Simulation summary

Q: What does RPBE + harmonic transition-state theory on rescaled r²SCAN geometries and vibrations give for B_i diffusion in zirconium mononitride in Fm-3m, No. 225 (ground state B on a N site with the N atom pushed out, 1 bar each of B2H6 and H2, dilute limit, no compound formation) (remark: not checked against measurements)?
A: The log10 P (permeability in atoms/m/s, T = 100 °C) is -50.4, the log10 P (permeability in atoms/m/s, T = 400 °C) is -15.5 and the log10 P (permeability in atoms/m/s, T = 800 °C) is 0.8.